PBEsol + Boltzmann transport predicts that TaIr (Pmma, No. 51) (remark: the same calculation in r2SCAN missed its lab check; the phonons aren't converged; the lattice has imaginary phonons at 295 K in one or more functionals) has a phonon-limited electrical resistivity along a at 295 K of 45.5 μΩ cm, a phonon-limited electrical resistivity along b at 295 K of 25.2 μΩ cm, a phonon-limited electrical resistivity along c at 295 K of 25.6 μΩ cm and an average electrical resistivity over crystal directions at 295 K, phonon scattering only of 29.8 μΩ cm.